Simulation summary

According to r²SCAN, zinc blende MoN (remark: doubtful: it includes the strain energy of another functional's geometry) has an energy relative to the P63/mmc phase of 377.1 meV atom⁻¹.
According to r²SCAN, MnSb in F-43m (remark: doubtful: it includes the strain energy of another functional's geometry) has an energy relative to the P63/mmc phase of 269.3 meV atom⁻¹.
At the PBE level, cubic TiZn2 in Fd-3m (initial space group Fd-3m) (remark: doubtful: it includes the strain energy of another functional's geometry) shows an energy relative to the P63/mmc phase of -25.22 meV atom⁻¹.
According to TPSS, Mg in Fm-3m (remark: doubtful: it includes the strain energy of another functional's geometry) has an energy relative to the P63/mmc phase of -0.93 meV atom⁻¹.
At the PBE level, anatase-type SnO2 (remark: doubtful: it includes the strain energy of another functional's geometry) shows an energy relative to the P63/mmc phase of -488.1 meV atom⁻¹.
According to SCAN, cubic CuSe in Fm-3m (remark: doubtful: it includes the strain energy of another functional's geometry) has an energy relative to the P63/mmc phase of 75.85 meV atom⁻¹.
According to PBEsol, rock salt SrO has an energy relative to the P63/mmc phase of -81.17 meV atom⁻¹.
At the BLYP level, cubic perovskite BaZrO3 (initial space group P4mm) (remark: doubtful: it includes the strain energy of another functional's geometry) shows an energy relative to the P63/mmc phase of -50.25 meV atom⁻¹.
At the GFN1-xTB (tight binding) level, 3C-SiC in F-43m shows an energy relative to the P63/mmc phase of -429.6 meV atom⁻¹.
At the GFN1-xTB (tight binding) level, rhombohedral C in R-3m (R-3m starting geometry (form 1)) shows an energy relative to the P63/mmc phase of 0.56 meV atom⁻¹.
At the r²SCAN level, cubic CuS in Fm-3m (remark: doubtful: it includes the strain energy of another functional's geometry) shows an energy relative to the P63/mmc phase of 119.9 meV atom⁻¹.
At the PBEsol level, BaH2 in Fm-3m shows an energy relative to the P63/mmc phase of 45.68 meV atom⁻¹.